Calculations on orthorhombic Li$_{2}$Ti$_{2}$(PO$_{4}$)$_{3}$ in Pbcn with r2SCAN+U yield a hole mass (along a) of 12 m_e, a hole mass (along c) of 14 m_e and a hole mass (along b) of 49 m_e.

With r2SCAN, we obtain for CsGaHP3O10 in Pca21 a hole mass (along b) of 14 m_e and a hole mass (along c) of 31 m_e.